{"formula": "Ti4GaSn", "sg": "C2/m", "xc": "DFT-r2SCAN", "C11 [GPa]": 202, "C12 [GPa]": 101, "C13 [GPa]": 66.4, "C22 [GPa]": 169, "C23 [GPa]": 103, "C33 [GPa]": 210}
{"formula": "Na2MgGeO4", "sg": "Pc", "xc": "DFT-r2SCAN", "linear pressure coefficient of E_g [meV/GPa]": 62.2, "calculated derivative of the band gap with respect to ln V [eV]": -4.56, "calculated direct band gap deformation potential ∂E_g,dir/∂ln V [eV]": -4.77, "bulk modulus of elasticity [GPa]": 73.3}
{"formula": "Na2TlMnF8", "sg": "C2/m", "xc": "r2SCAN+U", "mean combined spin moment of each Mn atom and the polarization it induces [μ_B]": 4}
{"formula": "Sc4AsSeS2", "sg": "P2/m", "xc": "DFT-r2SCAN", "Bader volume averaged over Sc sites [Å^3]": 11.0, "Bader volume averaged over As sites [Å^3]": 28.9, "Bader volume averaged over Se sites [Å^3]": 28.5, "Bader volume averaged over S sites [Å^3]": 25.4}
{"formula": "SrGaSiH", "sg": "P3m1", "xc": "DFT-r2SCAN", "CBM effective mass [m_e]": 0.29}
{"formula": "Tl2ZnSnBr6", "sg": "R-3", "xc": "r2SCAN+rVV10", "distance to the convex hull [meV atom⁻¹]": 70, "cohesive energy [eV per atom]": 2.76, "ρ [g/cc]": 5.69, "SOC-corrected formation energy [eV per atom]": -0.843}
{"formula": "LiFeHP2O7", "sg": "P-1", "xc": "DFT-HSE06", "calculated min. direct gap [eV]": 4.31}
{"formula": "Cs2SrU3Se8", "sg": "R3m", "xc": "r2SCAN+rVV10", "electron occupation of the 5p subshell per cesium atom": 6.0, "centre of gravity of the occupied Cs 5p states with respect to the top of the valence band [eV]": -9.02, "electron occupation of the 6d subshell per uranium atom": 2.3, "electron occupation of the 5f subshell per uranium atom": 2.9, "centre of gravity of the occupied U 5f states with respect to the top of the valence band [eV]": -0.87, "electron occupation of the 4p subshell per selenium atom": 4.6}
{"formula": "Nb3SBr6Cl", "sg": "P3m1", "xc": "r2SCAN+rVV10", "EFG V_zz (Nb) [×10²¹ V/m²]": -9.97, "(V_xx − V_yy)/V_zz at the Nb site": 0.02, "Nb quadrupolar coupling magnitude [MHz]": 77.1, "highest NQR transition frequency for Nb [MHz]": 12.9, "EFG V_zz (S) [×10²¹ V/m²]": -2.10, "(V_xx − V_yy)/V_zz at the S site": 0.00}
{"formula": "Co3Al", "sg": "Pmmn", "xc": "DFT-r2SCAN", "ρ [g/cc]": 7.49}
{"formula": "Ba2RhBiN", "sg": "P4/mmm", "xc": "r2SCAN+rVV10", "imaginary part of the dielectric constant due to interband transitions at 3 eV": 9.3, "imaginary part of the dielectric constant due to interband transitions at 5 eV": 6.2}
{"formula": "PdIrBr6", "sg": "C2/m", "case": "193Ir Mössbauer parameters", "xc": "r2SCAN+rVV10", "Ir isomer shift relative to Ir metal [mm/s]": -1.33}